gas-phase reaction AsMe2I → AsMe2 + I / CCSD(T)//PBE0-D3(BJ) / DH_298 (bond dissociation enthalpy): 219.6 kJ/mol
the gas-phase reaction BCl2(NEt2) → BCl(NEt2) + Cl / ωB97M(2)//PBE0-D3(BJ) (remark: not checked against measurements) / DH_298 (bond dissociation enthalpy): 506.8 kJ/mol
gas-phase reaction BMe2Et → BMe2 + Et / PBE0-D3(BJ) (remark: not checked against measurements) / DH_298 (bond dissociation enthalpy): 402.3 kJ/mol / ΔS of reaction at T = 298 K and p = 1 bar: 191 J/(mol K)
the gas-phase reaction AsMe2 → AsMe + Me / CCSD(T)//PBE0-D3(BJ) / DH_298 (bond dissociation enthalpy): 245.7 kJ/mol
gas-phase reaction GaH2(OEt) → GaH(OEt) + H / ωB97M(2)//PBE0-D3(BJ) (remark: not checked against measurements) / DH_298 (bond dissociation enthalpy): 334.0 kJ/mol
gas-phase reaction MgCp(NHMe) → MgCp + NHMe / r²SCAN-D4//PBE0-D3(BJ) (remark: not checked against measurements) / DH_298 (bond dissociation enthalpy): 281.3 kJ/mol
gas-phase reaction Li(NEt2) → Li + NEt2 / ωB97M-V//PBE0-D3(BJ) (remark: not checked against measurements) / DH_298 (bond dissociation enthalpy): 251.8 kJ/mol / ΔG (298 K, 1 bar): 216 kJ/mol / ΔG (500 K, 1 bar): 191 kJ/mol / ΔG (700 K, 1 bar): 166 kJ/mol
gas-phase reaction ZnMe(nBu) → ZnMe + nBu / CCSD(T)//PBE0-D3(BJ) (remark: the same calculation in ωB97M-V missed its lab check) / DH_298 (bond dissociation enthalpy): 302.8 kJ/mol
gas-phase reaction Sb(vinyl)3 → Sb(vinyl)2 + vinyl / r²SCAN-D4//PBE0-D3(BJ) (remark: not checked against measurements) / DH_298 (bond dissociation enthalpy): 236.4 kJ/mol
the gas-phase reaction Mo(iPr-amd)3 → Mo(iPr-amd)2 + iPr-amd, iPr-amd: N,N'-diisopropylacetamidinato / ωB97M(2)//PBE0-D3(BJ) (remark: not checked against measurements) / DH_298 (bond dissociation enthalpy): 394.6 kJ/mol
gas-phase reaction BF2(OH) → BF2 + OH / PBE0-D3(BJ) (remark: not checked against measurements) / DH_298 (bond dissociation enthalpy): 612.1 kJ/mol / ΔS of reaction at T = 298 K and p = 1 bar: 158 J/(mol K)
gas-phase reaction TiCl3(StBu) → TiCl3 + StBu / PBE0-D3(BJ) (remark: not checked against measurements) / DH_298 (bond dissociation enthalpy): 260.5 kJ/mol / ΔS of reaction at T = 298 K and p = 1 bar: 177 J/(mol K)
gas-phase reaction ZnCl(NMe2) → Zn(NMe2) + Cl / PBE0-D3(BJ) / DH_298 (bond dissociation enthalpy): 438.4 kJ/mol / ΔS of reaction at T = 298 K and p = 1 bar: 132 J/(mol K)
the gas-phase reaction BiPhCl2 → BiCl2 + Ph / CCSD(T)//PBE0-D3(BJ) (remark: not checked against measurements) / DH_298 (bond dissociation enthalpy): 251.3 kJ/mol
gas-phase reaction SiPh4 → SiPh3 + Ph / r²SCAN-D4//PBE0-D3(BJ) (remark: not checked against measurements) / DH_298 (bond dissociation enthalpy): 379.3 kJ/mol
gas-phase reaction TaCl4 → TaCl3 + Cl / ωB97M-V//PBE0-D3(BJ) (remark: spin-contaminated; a ground state's spin is unsure) / DH_298 (bond dissociation enthalpy): 417.5 kJ/mol / ΔG (298 K, 1 bar): 380 kJ/mol / ΔG (500 K, 1 bar): 355 kJ/mol / ΔG (700 K, 1 bar): 329 kJ/mol
the gas-phase reaction AuCl(NMe3) → AuCl + NMe3 / PBE0-D3(BJ) (remark: this method missed its lab check) / DH_298 (bond dissociation enthalpy): 198.8 kJ/mol / ΔS of reaction at T = 298 K and p = 1 bar: 162 J/(mol K)
gas-phase reaction InF → In + F / ωB97M-V//PBE0-D3(BJ) in PySCF (remark: not checked against measurements; spin-orbit coupling is treated only roughly) / DH_298 (bond dissociation enthalpy): 517.7 kJ/mol
the gas-phase reaction GaHEt2 → GaHEt + Et / ωB97M-V//PBE0-D3(BJ) (remark: not checked against measurements) / DH_298 (bond dissociation enthalpy): 293.2 kJ/mol / ΔG (298 K, 1 bar): 238 kJ/mol / ΔG (500 K, 1 bar): 198 kJ/mol / ΔG (700 K, 1 bar): 158 kJ/mol
the gas-phase reaction PdMe2(cod) → PdMe(cod) + Me, cod: 1,5-cyclooctadiene / CCSD(T)//PBE0-D3(BJ) (remark: not checked against measurements) / DH_298 (bond dissociation enthalpy): 249.7 kJ/mol
gas-phase reaction SnH3I → SnH3 + I / PBE0-D3(BJ) / DH_298 (bond dissociation enthalpy): 269.9 kJ/mol / ΔS of reaction at T = 298 K and p = 1 bar: 125 J/(mol K)
gas-phase reaction W(CO)5(NH3) → W(CO)5 + NH3 / CCSD(T)//PBE0-D3(BJ) / DH_298 (bond dissociation enthalpy): 137.3 kJ/mol
the gas-phase reaction InCpCl2 → InCpCl + Cl / CCSD(T)//PBE0-D3(BJ) (remark: not checked against measurements) / DH_298 (bond dissociation enthalpy): 353.0 kJ/mol
gas-phase reaction PMe2Et → PMe2 + Et / r²SCAN-D4//PBE0-D3(BJ) / DH_298 (bond dissociation enthalpy): 267.0 kJ/mol